Simulation summary

We ran r²SCAN on HSE06 geometries on a vacancy of O in HfSiO4 (I41/amd) (charge +1, spin 1/2, about Cs symmetry, nucleus: O with 1 Si at 1.66 Å and 2 Hf at 2.14 to 2.26 Å, 3.88 Å from the atom with the most spin) (remark: this charge is never the stable one; the sign means little, as η is near 1) and found that its ¹⁷O quadrupole coupling constant is 3.56 MHz.
We ran DFT-r2SCAN on an O atom (bonded to 1 In, 1 Ga and 1 Zn; 3.71 Å from the defect) at interstitial H (charge +1; as a hydroxyl; nearest metals Ga at 2.4 Å, Zn at 2.5 Å, Zn at 2.7 Å, Zn at 2.8 Å and Ga at 3.0 Å) in amorphous InGaZnO₄ (remark: such values missed their lab check; a learned potential made the glass) and found that its ¹⁷O quadrupole coupling C_Q (eQV_zz/h) is 5.62 MHz and its asymmetry ηQ of the quadrupole coupling tensor is 0.64.
We ran rev-vdW-DF2 on *SiF₃CH₃ → *CH₃ + *SiF₃ on the Si-terminated (112) facet of tetragonal-phase MoSi₂ and found that its r(C···Si) of the scissile bond in the transition structure is 2.23 Å, its transition-state imaginary-mode wavenumber with immobile slab atoms, sign dropped is 392 cm^-1, its transition-state net Bader charge of the adsorbate is -0.33 e and its ΔE_ZPE‡ for the forward reaction is -0.05 eV.
When an ordered monolayer of the silanetriol C4H12O3Si (O-H* + R-Si(OH)3 → O-Si(OH)2R* + H2O, R = butyl) on α-cristobalite SiO₂(101) with 4.9 Q³ silanols per nm² (molecular coverage 4.9 nm⁻², 2 per periodic cell) is calculated with BEEF-vdW on rev-vdW-DF2 geometries (remark: this kind of calculation missed its lab check; such changes were mostly too negative; the silanes aren't cross-linked), the ΔΦ (vacuum level shift, no band bending) is -0.17 eV.
We ran DFT-HSE06 on a Ga atom (bonded to 4 N at 1.84 to 1.97 Å; 1.8 Å from the defect's centre; 1.5 Å into the GaN from the interface at the N face (000-1) of GaN) at an N dangling bond (backed by three Ga) (charge -1; 1.0 Å into the GaN from the interface at the N face (000-1) of GaN) in a stack of SiO₂/GaN (polar faces) (remark: one small model of the interface) and found that its q_Ga (IAO, ground state) is 0.85 e.
We ran ωB97M-V without VV10//ωB97X-D3(BJ) on gaseous Mo(NH2)3 (name: triamidomolybdenum) and found that its permanent electric dipole moment is 0.00 D.
When the intermediate in the aqueous cleavage of the Al-N bond of Al(OH)2(H2O)-NHAl(OH)2(H2O) (a cluster model of AlN) by HF with H3O⁺ (3 further explicit waters, etchant at 1 mol/L, its parts already together, a path on which the metal first binds the new group; at this point: with the bond whole and a new group other than water on the metal) is calculated with B3LYP-D4/C-PCM, the Al-N bond distance (bond to the leaving group) is 1.972 Å, the d(Al–F) of the new bond is 1.755 Å and the new bond–leaving group bond angle is 175 °.
When As on N's site in β-Si3N4 (P63/m) (on the 6h site with 3 Si neighbours at a mean 1.74 Å, with the pure elements as reservoirs) is calculated with rev-vdW-DF2 with HSE06 band edges (remark: not converged with the cell's size; not checked against measurements), the ΔHf (EF = E_VBM + Eg/2) is 5.96 eV and the thermodynamically stable charge state at EF = E_VBM + Eg/2 is 0.00 e.
When methanethiol adsorbed on OH-terminated amorphous HfO₂ (6.7 OH nm⁻²) (1.19 nm² periodic slab model) is calculated with r²SCAN+rVV10 (remark: one patch of a glass that a learned potential made), the d_min(S_molecule–Hf_surface) is 2.96 Å and the Q_Bader(adsorbate) is 0.03 e.
We ran r²SCAN+rVV10//rev-vdW-DF2 on cleavage of bromine from surface-bound SiHBr₃, with SiHBr₂ and Br both staying adsorbed, on NbSi₂(101̄2) terminated by silicon (remark: the same calculation in rev-vdW-DF2 missed its lab check; a lower path, on which other bonds change too, may exist; further bonds break past the saddle) and found that its activation barrier relative to the adsorbed reactant is 0.31 eV and its transition-state energy referenced to the vapor-phase reactant is -0.16 eV.
We ran rev-vdW-DF2 on the reaction Ru(chd)(CO)3* → Ru(chd)(CO)2* + CO* on Al-terminated RuAl(100) (chd: 1,3-cyclohexadiene) (remark: this method missed its lab check; DFT didn't follow the whole path) and found that its transition-state energy referenced to the vapor-phase reactant is -0.92 eV.
We ran RPBE//rev-vdW-DF2 on the elementary step Al(N(CH₃)₂)Br₂* ⟶ AlBr₂* + N(CH₃)₂* on Al/Sc-terminated Al₃Sc(111) and found that its activation barrier relative to the adsorbed reactant is 0.88 eV and its transition-state energy referenced to the vapor-phase reactant is 0.08 eV.
When the reaction Ga(NMe3)* + 3 F* → Ga vacancy + GaF3(NMe3)(g) at a top Ga atom (originally bonded to 3 F and 2 O) on fluorinated β-Ga2O3(010), with 11.6 F per nm² (1.37 nm² cell) is calculated with RPBE//r²SCAN+rVV10 (remark: not checked against measurements; the surface is metastable, as it has a lower form), the desorption energy of the etching product is 1.46 eV.
When the reaction OH* + Hthd → thd* + H2O (Hthd = 2,2,6,6-tetramethyl-3,5-heptanedione (enol)) on OH-terminated amorphous Al₂O₃ (7.2 OH nm⁻²) (surface cell area 2.22 nm², p = 10 Pa) is calculated with transition-state theory on ωB97M-V//r²SCAN+rVV10 (remark: r2SCAN+rVV10 missed its lab check on sticking probabilities; one patch of a glass that a learned potential made; the slab has a lower form), the Arrhenius activation energy of the reaction from the adsorbed state at 250 °C is 0.58 eV, the log k (base 10, k in s⁻¹) for the surface reaction from the adsorbed state at 250 °C is 6.5, the common logarithm of the rate coefficient for the reverse process (per second) at 250 °C is 9.0 and the decadic logarithm of the reaction probability per incident molecule at 250 °C is 0.0.
When the gas-phase dissociative ionization e⁻ + Hdmae → CH2NMe2 + CH2OH⁺ + 2 e⁻ (parent molecule: 2-dimethylaminoethanol) is calculated with ωB97M-V//ωB97X-D3(BJ), the thermodynamic energy threshold E_thr at 0 K is 10.81 eV.
When the gas-phase dissociation AlH(NEtMe2) → Al(NEtMe2) + H is calculated with CCSD(T)//ωB97X-D3(BJ) (remark: not checked against measurements), the D_0 is 3.15 eV.
When gaseous GaBr3(C2H4)⁺ (doublet, cation of: tribromo(ethylene)gallium) is calculated with ωB97X-D3(BJ), the smallest Br-Ga-C2H4 angle is 107 degrees and the largest Br-Ga-C2H4 angle is 109 degrees.
We ran harmonic transition-state theory on r²SCAN+rVV10//rev-vdW-DF2 on the reaction AlHF2* → AlHF* + F* on Al/Ir-terminated IrAl(110) (remark: the same calculation in rev-vdW-DF2 missed its lab check on barriers; the saddle has no imaginary mode on a rigid slab) and found that its log10 of the reaction probability per incident gas molecule at 300 °C is 0.0.
We ran r²SCAN+rVV10 on a free-standing (001) film of 3 cation layers cut from polar orthorhombic (Pca21) Hf0.5Zr0.5O2 (polar axis c, Hf and Zr in alternate planes, 1×2 cell, with 1 × (O²⁻ added on the positive face and O²⁻ taken off on the negative face) per 53 Å² cell, faces named by its polarization as cut) (remark: not checked against measurements; the film left that phase as it relaxed, and what it became depends on the search) and found that its average cation Bader charge in cation layer 1 (counted from the positive polar surface) is 2.59 e, its average cation Bader charge in cation layer 2 (counted from the positive polar surface) is 2.65 e and its average cation Bader charge in cation layer 3 (counted from the positive polar surface) is 2.59 e.
When the [Fe(C₃H₂O₄)(H₂O)₄]⁺ cation in water (octahedral, sextet, ligand bound by 2 carboxyl O; ligand, in any protonation state: malonate) is calculated with B3LYP-D4/C-PCM with no outer waters, the bond distance between the iron centre and the carboxyl O donor atom is 1.920 Å, the shortest bond distance between iron and an aqua ligand is 2.097 Å and the maximum Fe–O(water) bond length is 2.115 Å.
We ran transition-state theory on optB88-vdW//r²SCAN+rVV10 on the reaction MoO2Cl2 → MoOCl2* + O* at a full inhibitor layer of butanethiol (bound by BuSH → C4H9* + S* + ½ H2; 2.7 per nm²) on clean tungsten (110) surface (surface cell area 1.48 nm², p = 10 Pa) (remark: not checked against measurements; from a constrained structure, not a true saddle; the inhibitors move aside, over an unknown barrier; with estimated vibrations) and found that its decadic logarithm of the reaction probability per incident molecule at 400 °C is 0.0.
When the reaction O-H* + HfCl4 → O-HfCl3* + HCl on OH-terminated amorphous TiO₂ (4.1 OH nm⁻²) (1.46 nm² periodic slab model) is calculated with ωB97M-V//r²SCAN+rVV10 (remark: not checked against measurements; one patch of a glass that a learned potential made), the ΔEr for forming the adsorbed products from the non-interacting reactants is -1.73 eV, the reaction energy to the fully separated products, referenced to the separated reactants is -1.19 eV and the reaction energy for desorption of the gaseous product is 0.54 eV.
We ran r²SCAN+rVV10//rev-vdW-DF2 on the reaction cyclo[C(C(CH)(CH2))CH(O)CHC(C)CHCH]* + O* → cyclo[C(C(C)(CH2))CH(O)CHC(C)CHCH]* + OH* on Ru(0001) (remark: not checked against measurements) and found that its reaction energy with each species adsorbed separately is 0.46 eV.
We ran r²SCAN with semicore states on a Zn atom (bonded to 4 O at 1.90 to 2.02 Å) in amorphous phase of In-Ga-Zn-O with 2:2:1 cation stoichiometry (quenched, defect-free, sample ID 5) (remark: such values missed their lab check; a learned potential made the glass) and found that its C_Q (e²qQ/h) of ⁶⁷Zn is -14.2 MHz.